First-principles data

compound & space group & functional & remark & largest atomic moment [μB] & magnetisation [T] & size of the spin polarisation at Fermi level [%] & lead of parallel spins over the best other order [meV per magnetic atom] \\
\hline
TiTaZn & I4mm & r²SCAN & the magnetic order is undecided & 0.19 & 0.00 & 0.0 & -1 \\